Computed values

We ran LDA on wurtzite BP in P63mc and found that its ΔHf is -0.47 eV atom⁻¹. In experiments on BP (cubic, F-43m), the formation enthalpy is -27.6 kcal/mol (298 K).

We ran PBE on GeSb2Te4 (GST124) in I-4m2, #119 and found that its cell length a is 6.103 Å, its unit cell dimension c is 12.11 Å, its volumetric mass density is 6.085 g/cm^3 and its average nearest-neighbor distance ⟨dNN⟩ is 3.022 Å. When GeSb2Te4 (stable, layered, R-3m) is measured, the density is 6.467 g/cm³ (calculated from lattice parameters).

We ran PBEsol on the sodium niobium bismuth oxide Na2NbBiO6 in R-3, #148 and found that its hole effective mass mh* harmonically averaged over directions is 3.913 m0.

When SnCP2H5I3 in Amm2 is calculated with LAK, the hole effective mass mh* harmonically averaged over directions is 0.787 m0.